Computed values

* aluminium nitride [P6_3mc], N primary knock-on atom (PKA), wurtzite structure, bonded to 4 Al, 192-atom cell at 0 K, kicked along [-0.79 -0.21 1 -0.34], 40° from pointing at a bonded neighbour, on a line that passes 1.2 Å from the Al atom 1.5 Å ahead: r2SCAN molecular dynamics max. KE of any other atom (E_PKA = 11.9 eV) 1.9 eV, max. KE of any other atom (E_PKA = 14.3 eV) 2.2 eV, max. KE of any other atom (E_PKA = 17.2 eV) 2.4 eV, max. KE of any other atom (E_PKA = 20.6 eV) 2.7 eV, max. KE of any other atom (E_PKA = 24.8 eV) 3.0 eV, max. KE of any other atom (E_PKA = 27.1 eV) 3.9 eV
* Ge [Fd-3m], recoiling Ge atom, bonded to 4 Ge, 144-atom cell at 0 K, kicked about 3° off [110], 37° from pointing at a bonded neighbour, on a line that passes 0.2 Å from the Ge atom 4.0 Å ahead: r2SCAN molecular dynamics max. KE of any other atom (E_PKA = 20.6 eV) 3.8 eV, max. KE of any other atom (E_PKA = 24.8 eV) 4.2 eV, max. KE of any other atom (E_PKA = 29.7 eV) 4.6 eV, max. KE of any other atom (E_PKA = 32.6 eV) 5.0 eV, max. KE of any other atom (E_PKA = 35.7 eV) 6.2 eV
* SiGe [F-43m], recoiling Si atom, bonded to 4 Ge, 144-atom cell at 0 K, kicked along [-1 -0.72 0.65], 11° from pointing at a bonded neighbour, on a line that passes 0.5 Å from the Ge atom 2.4 Å ahead: r2SCAN molecular dynamics max. KE of any other atom (E_PKA = 6.91 eV) 3.3 eV, max. KE of any other atom (E_PKA = 8.29 eV) 4.1 eV, max. KE of any other atom (E_PKA = 9.95 eV) 5.0 eV, max. KE of any other atom (E_PKA = 11.9 eV) 6.1 eV, max. KE of any other atom (E_PKA = 14.3 eV) 7.5 eV, max. KE of any other atom (E_PKA = 17.2 eV) 9.3 eV
* carborundum [F-43m], C primary knock-on atom (PKA), bonded to 4 Si, 184-atom cell at 0 K, kicked along [0.32 -0.48 1], 26° from pointing at a bonded neighbour, on a line that passes 0.8 Å from the Si atom 1.7 Å ahead: r2SCAN molecular dynamics max. KE of any other atom (E_PKA = 39.1 eV) 9.8 eV, max. KE of any other atom (E_PKA = 42.8 eV) 10.5 eV
* silicon(IV) oxide, Si primary knock-on atom (PKA), α-quartz structure, bonded to 4 O, 180-atom cell at 0 K, kicked about 3° off the line of one of its bonds, towards that neighbour, 3° from pointing at a bonded neighbour, 109° from the c axis, on a line that passes 0.1 Å from the O atom 1.6 Å ahead: r2SCAN molecular dynamics max. KE of any other atom (E_PKA = 29.7 eV) 16.8 eV
* trisilicon tetranitride, N primary knock-on atom (PKA), β-Si3N4 structure, on a threefold axis, bonded to 3 Si, 182-atom cell at 0 K, kicked along [-0.81 1 -0.19 -0.42], 18° from pointing at a bonded neighbour, on a line that passes 0.6 Å from the Si atom 1.6 Å ahead: r2SCAN molecular dynamics max. KE of any other atom (E_PKA = 32.6 eV) 14.4 eV, max. KE of any other atom (E_PKA = 35.7 eV) 15.8 eV
* aluminum(III) oxide, O primary knock-on atom (PKA), corundum structure, bonded to 4 Al, 190-atom cell at 0 K, kicked along [-0.57 1 -0.43 -0.25], 48° from pointing at a bonded neighbour, on a line that passes 1.1 Å from the O atom 4.5 Å ahead: r2SCAN molecular dynamics max. KE of any other atom (E_PKA = 11.9 eV) 1.7 eV, max. KE of any other atom (E_PKA = 14.3 eV) 2.1 eV, max. KE of any other atom (E_PKA = 17.2 eV) 2.7 eV, max. KE of any other atom (E_PKA = 20.6 eV) 3.3 eV, max. KE of any other atom (E_PKA = 24.8 eV) 3.9 eV, max. KE of any other atom (E_PKA = 29.7 eV) 3.6 eV
* gallium monoarsenide [F-43m], As primary knock-on atom (PKA), bonded to 4 Ga, 144-atom cell at 0 K, kicked along [-0.08 -1 -0.75], 33° from pointing at a bonded neighbour, on a line that passes 0.6 Å from the As atom 4.0 Å ahead: r2SCAN molecular dynamics max. KE of any other atom (E_PKA = 6.91 eV) 2.1 eV, max. KE of any other atom (E_PKA = 9.95 eV) 2.9 eV, max. KE of any other atom (E_PKA = 11.9 eV) 3.4 eV, max. KE of any other atom (E_PKA = 14.3 eV) 3.9 eV, max. KE of any other atom (E_PKA = 17.2 eV) 4.5 eV, max. KE of any other atom (E_PKA = 20.6 eV) 5.2 eV
* elemental silicon [Fd-3m], Si primary knock-on atom (PKA), bonded to 4 Si, 144-atom cell at 0 K, kicked along [0.29 0 -1], 44° from pointing at a bonded neighbour, on a line that passes 1.4 Å from the Si atom 4.3 Å ahead: r2SCAN molecular dynamics max. KE of any other atom (E_PKA = 6.91 eV) 1.2 eV, max. KE of any other atom (E_PKA = 9.95 eV) 2.7 eV, max. KE of any other atom (E_PKA = 11.9 eV) 2.0 eV, max. KE of any other atom (E_PKA = 14.3 eV) 2.3 eV, max. KE of any other atom (E_PKA = 17.2 eV) 3.6 eV, max. KE of any other atom (E_PKA = 20.6 eV) 5.1 eV
* MgO [Fm-3m], recoiling O atom, bonded to 6 Mg, 184-atom cell at 0 K, kicked about 3° off [211], 33° from pointing at a bonded neighbour, on a line that passes 1.1 Å from the Mg atom 1.8 Å ahead: r2SCAN molecular dynamics max. KE of any other atom (E_PKA = 42.8 eV) 17.0 eV, max. KE of any other atom (E_PKA = 51.4 eV) 22.3 eV, max. KE of any other atom (E_PKA = 61.6 eV) 26.2 eV